Simulation summary

AlI3* dissociating to AlI2* + I* on Al/Ni-terminated NiAl(110) at 1.2 iPr-dad/nm², 1.64 nm² cell, iPr-dad: 1,4-diisopropyl-1,4-diazabutadiene by harmonic transition-state theory on rev-vdW-DF2 (remark: this method missed its lab check on clean surfaces' barriers; an earlier saddle may be higher; may be too fast, as any rise to the separated fragments isn't counted) -> log10 of the reactive sticking coefficient at 300 °C, neglecting site blocking by the layer 0.0
Ru(C2H5)Cp(CO)2_ads → Ru(C2H4)Cp(CO)2_ads + H_ads on Ru(10-15) precovered with 8.9 nm⁻² CO, 1.69 nm² surface supercell by harmonic transition-state theory on optB88-vdW//rev-vdW-DF2 (remark: the same calculation in rev-vdW-DF2 missed its lab check on clean surfaces' barriers; any barrier to entering the layer is left out; may be too fast, as any rise to the separated fragments isn't counted) -> log10 of the reactive sticking coefficient at 300 °C, neglecting site blocking by the layer -0.1
the reaction Si3H8* → SiH3SiH2SiH2* + H* on Ni/Si-terminated NiSi(111) precovered with 1.9 dmap per nm², 1.54 nm² cell, dmap: 1-dimethylamino-2-propoxide by harmonic transition-state theory on r²SCAN+rVV10//rev-vdW-DF2 (remark: the same calculation in rev-vdW-DF2 missed its lab check on clean surfaces' barriers; the layer has a lower arrangement that the search missed; getting through the layer probably has a higher barrier; no saddle, as the path falls straight to the products) -> log10 of the reactive sticking coefficient at 300 °C, neglecting site blocking by the layer -0.3
surface reaction (CH3)2NNH2_ads → N(CH3)2_ads + NH2_ads on Mo(110) with a Cl precoverage of 8.0 × 10¹⁴ atoms/cm², 1.12 nm² surface supercell by harmonic transition-state theory on RPBE//rev-vdW-DF2 (remark: the barrier may be too high, as the path starts above the reactants' lowest state; the layer rearranges into a higher form than its reference, and a lower one may exist; may be too fast, as any rise to the separated fragments isn't counted) -> log10 of the reactive sticking coefficient at 300 °C, neglecting site blocking by the layer -24.6
reaction Rh(hfac)(CO)2* → Rh(CO)2* + hfac* on Rh(111) precovered with 11.4 Al per nm², 1.57 nm² cell, hfac: hexafluoroacetylacetonate by harmonic transition-state theory on r²SCAN+rVV10//rev-vdW-DF2 (remark: the same calculation in rev-vdW-DF2 missed its lab check on clean surfaces' barriers; the layer has a lower arrangement that the search missed; the surface itself rearranges; the search may have missed a lower arrangement of the layer; the slab's lower magnetic state isn't used; may be too fast, as any rise to the separated fragments isn't counted) -> log₁₀ of the surface reaction probability per collision from the gas phase at 300 °C 0.0
the reaction MoBr4* → MoBr3* + Br* on Si-terminated Mo3Si(110) precovered with 5.9 I per nm², 1.35 nm² cell by harmonic transition-state theory on optB88-vdW//rev-vdW-DF2 (remark: the same calculation in rev-vdW-DF2 missed its lab check on clean surfaces' barriers; any barrier to entering the layer is left out; may be too fast, as any rise to the separated fragments isn't counted) -> log10 of the reactive sticking coefficient at 300 °C, neglecting site blocking by the layer -6.6
HCOOH* decomposition into HCO* and OH* on the Ir(211) surface carrying 1.6 acac groups per nm², 1.82 nm² cell, acac: acetylacetonate by harmonic transition-state theory on r²SCAN+rVV10//rev-vdW-DF2 (remark: the same calculation in rev-vdW-DF2 missed its lab check on clean surfaces' barriers; the layer has a lower arrangement that the search missed; counts from the reactant's rearranged layer; the top may be too high, as its layer is in a higher form than the reactant's; the search may have missed a lower arrangement of the layer; any barrier to entering the layer is left out) -> log10 of the reactive sticking coefficient at 300 °C, neglecting site blocking by the layer -0.2
SiH3Cl* → SiH3* + Cl* on Si-terminated C54-TiSi2(111) with preadsorbed CH3 at 10.3 nm⁻², 1.36 nm² surface supercell by harmonic transition-state theory on r²SCAN+rVV10//rev-vdW-DF2 (remark: the same calculation in rev-vdW-DF2 missed its lab check on clean surfaces' barriers; the layer has a lower arrangement that the search missed; the surface itself rearranges; counts from the reactant's rearranged layer; the top may be too high, as its layer is in a higher form than the reactant's; may include a further rebuilding of the surface; the barrier may be too low, as DFT didn't follow the whole path) -> log10 of the reactive sticking coefficient at 300 °C, neglecting site blocking by the layer -23.3